First-principles data

formula, case, theory, remark, surface energy [J/m^2]
(111)-oriented cubic Li2S surface, 6.6 Å thick film, DFT (LDA), doubtful: it includes the strain energy of another functional's geometry, 0.45